According to HSE06 hybrid DFT, a carbon–carbon defect pair (C_{B}–C_{B}) in BN (#216) (charge -1, spin 1/2, about C1 symmetry, nucleus: B with 4 N at 1.49 to 1.59 Å, 2.81 Å from the atom with the most spin) (remark: this charge is never the stable one; in a test radical the isotropic part was over 25% off the all-electron value) has a principal ¹¹B hyperfine coupling constant of smallest magnitude of -6.12 MHz, a principal ¹¹B hyperfine coupling constant with the second-largest absolute value of -9.25 MHz, a ¹¹B principal hyperfine component Azz (largest in magnitude) of -11.7 MHz and a core-polarization contribution to the ¹¹B isotropic hyperfine coupling constant of 0.32 MHz.